alpha-TeO2, gadolinium on the tellurium site (Gd(Te)); HSE06; nearest-neighbour Gd–O distance, charge state -1 2.24 angstrom; gadolinium displacement from the lattice site in the -1 charge state 0.46 angstrom